Computed values

crystal & case & method & remark & highest occupied level relative to that of the polar Pca2_1 phase, aligned at the anions [eV] & ΔE_CBM vs polar Pca21 phase (anion alignment) [eV] \\
\hline
antipolar orthorhombic (Pbca) Hf0.5Zr0.5O2 with S on 6.25% of the anion sites & zero stress, one Hf₁₆Zr₁₆O₆₀S₄ special quasirandom structure (SQS) & HSE06 on r²SCAN+rVV10 geometries & not checked against measurements & 0.21 & -0.02 \\
monoclinic (P21/c) HfO2 with Ho on 12.5% of the cation sites and compensating vacancies on 3.12% of the O sites & stress-free, one quasi-random Hf28Ho4O62 cell & HSE06 on r²SCAN+rVV10 geometries & not checked against measurements; 4f levels left out & -0.02 & -0.13 \\